formula & case & method & remark & Bader charge of the reacting Ru atom at the transition state [e] & Bader charge of the reacting C atom at the transition state [e] & Bader charge of the reacting H atom at the transition state [e] \\
\hline
clean Ru(0001) surface & reaction Ru(tmm)(CO)3 → C7H5O3Ru* + H* (by C-H scission; Ru(tmm)(CO)3 = tricarbonyl(trimethylenemethane)ruthenium) at a full inhibitor layer of 1,2,4-triazole (bound by triazole → C2H3N3*; 3.8 per nm²), less one molecule per cell,, surface cell area 1.57 nm² & r2SCAN+rVV10 & the inhibitors move aside, over an unknown barrier & 0.14 & -0.34 & -0.04 \\